DFT results

[MACE-MPA-0 (machine-learned potential)] YGaCu2O2Se2 in P4mm: energy of formation = -1.31 eV per atom
[r2SCAN+rVV10] CO2 in P42/mnm, started as P41212: energy of formation = -1.40 eV per atom